Ru at the Σ3 (111)[1-10] symmetric tilt grain boundary in fcc Ir, one solute atom per 0.77 nm² by DFT (r2SCAN) (remark: this method missed its lab check) -> solute binding energy at the most stable site relative to a substitutional site in bulk Ir, negative if bound -0.04 eV